Computed values

Q: What does PBE give for MnLiF$_{4}$ (space group #141) (remark: not the ground state)?
A: The heat of formation is -2.58 eV per atom.

Q: What does PBE give for SnWO5 (space group I4mm)?
A: The volume per atom is 19.0 A^3/atom.